Simulation summary

transition-state theory on r2SCAN+rVV10 run on amorphous Si3N4 surface with 4.3 NH2 nm⁻² and 4.3 NH nm⁻², reaction [C2H3O2]* + WCl5 → Cl* + [C2H3O2]WCl4 at a full inhibitor layer of acetic acid (bound by AcOH + NH2* → C2H3O2* + NH3; 4.3 per nm²), 1.16 nm² supercell, gas pressure 10 Pa (remark: not checked against measurements; its edge-sharing tetrahedra may be unusually reactive; one patch of a glass that a learned potential made; the slab has a lower form; with estimated vibrations) finished: Arrhenius activation energy at 400 °C, relative to the adsorbed state = 1.39 eV, log10(A / s⁻¹) for the reaction from the adsorbed state at 400 °C = 13.2, base-10 logarithm of the unimolecular rate constant from the adsorbed state in s⁻¹ at 400 °C = 2.8, log10 of the reaction probability per impingement at T = 400 °C = -7.6
transition-state theory on r2SCAN+rVV10 run on Ru(0001) (clean surface), reaction MoCl5 → MoCl4* + Cl*, 1.01 nm² supercell, gas pressure 10 Pa (remark: this method missed its lab check on sticking probabilities) finished: Arrhenius activation energy at 250 °C, relative to the adsorbed state = 0.14 eV, log10(A / s⁻¹) for the reaction from the adsorbed state at 250 °C = 12.7, base-10 logarithm of the unimolecular rate constant from the adsorbed state in s⁻¹ at 250 °C = 11.4, log10 of the reverse rate constant in s⁻¹ at 250 °C = 3.4, log10 of the reaction probability per impingement at T = 250 °C = 0.0
transition-state theory on r2SCAN+rVV10 run on methylated a-SiO2 representing SiOCH, with surface densities of 2.8 nm⁻² for Si-CH3 and 1.4 nm⁻² for OH, reaction O-H* + SiMe3(NHSiMe3) → O-SiMe3* + SiMe3(NH2) (SiMe3(NHSiMe3) = hexamethyldisilazane), 1.45 nm² supercell, gas pressure 10 Pa (remark: this method missed its lab check on sticking probabilities; one patch of a glass that a learned potential made; the slab may have a lower form) finished: Arrhenius activation energy at 250 °C, relative to the adsorbed state = 0.86 eV, log10(A / s⁻¹) for the reaction from the adsorbed state at 250 °C = 11.6, base-10 logarithm of the unimolecular rate constant from the adsorbed state in s⁻¹ at 250 °C = 3.3, log10 of the reverse rate constant in s⁻¹ at 250 °C = -0.3, log10 of the reaction probability per impingement at T = 250 °C = -7.0
transition-state theory on rev-vdW-DF2//r2SCAN+rVV10 run on W(110) (clean surface), reaction Mo(PhEt)2 → C16H19Mo* + H* (by C-H scission; Mo(PhEt)2 = bis(ethylbenzene)molybdenum) at a full inhibitor layer of acetic acid (bound by AcOH → C2H3O2* + ½ H2; 7.4 per nm²), less one molecule per cell,, 1.48 nm² supercell, gas pressure 10 Pa (remark: not checked against measurements; an unconfirmed saddle; with estimated vibrations) finished: Arrhenius activation energy at 250 °C, relative to the adsorbed state = 1.83 eV, base-10 logarithm of the unimolecular rate constant from the adsorbed state in s⁻¹ at 250 °C = -6.0, log10 of the reverse rate constant in s⁻¹ at 250 °C = 9.2, log10 of the reaction probability per impingement at T = 250 °C = -20.6
transition-state theory on optB88-vdW//r2SCAN+rVV10 run on Mo(110) (clean surface), reaction C4H11OSi* + H2 → SiMe3(OMe) + H* at a full inhibitor layer of methoxytrimethylsilane (bound by SiMe3(OMe) → SiC4H11O* + ½ H2; 2.6 per nm²), 1.54 nm² supercell, gas pressure 10 Pa (remark: r2SCAN+rVV10 missed its lab check on layers' densities and losses; a barrierless path may exist; a higher saddle may lie on the way; a lower path may exist; the adsorbed molecule has a nearly broken bond; the saddle covers only part of the step) finished: Arrhenius activation energy at 250 °C, relative to the adsorbed state = 0.55 eV, base-10 logarithm of the unimolecular rate constant from the adsorbed state in s⁻¹ at 250 °C = 6.4
transition-state theory on ωB97M-V//r2SCAN+rVV10 run on a-Al2O3 (7.2 OH/nm²), reaction [C6H13S]* + MoO2Cl2 → Cl* + [C6H13S]MoO2Cl at a full inhibitor layer of hexanethiol (bound by HexSH + OH* → C6H13S* + H2O; 4.5 per nm²), 1.11 nm² supercell, gas pressure 10 Pa (remark: not checked against measurements; from a constrained structure, not a true saddle; one patch of a glass that a learned potential made; the slab has a lower form; with estimated vibrations) finished: Arrhenius activation energy at 400 °C, relative to the adsorbed state = 0.46 eV, base-10 logarithm of the unimolecular rate constant from the adsorbed state in s⁻¹ at 400 °C = 9.8, log10 of the reverse rate constant in s⁻¹ at 400 °C = 10.9, log10 of the reaction probability per impingement at T = 400 °C = -4.6
transition-state theory on HSE06-D3(BJ)//r2SCAN+rVV10 run on a-HfO2 (6.7 OH/nm²), reaction O-H* + Hf(MeCp)2Me(OMe) → O-Hf(MeCp)2Me* + MeOH (Hf(MeCp)2Me(OMe) = methoxo(methyl)bis(methylcyclopentadienyl)hafnium) at a full inhibitor layer of bis(dimethylamino)dimethylsilane (bound by SiMe2(NMe2)2 + H* → SiC4H12N* + C2H7N; 1.7 per nm²), less one molecule per cell,, 1.19 nm² supercell, gas pressure 10 Pa (remark: not checked against measurements; one patch of a glass that a learned potential made; with estimated vibrations) finished: Arrhenius activation energy at 250 °C, relative to the adsorbed state = 1.07 eV, base-10 logarithm of the unimolecular rate constant from the adsorbed state in s⁻¹ at 250 °C = -0.5, log10 of the reaction probability per impingement at T = 250 °C = -4.3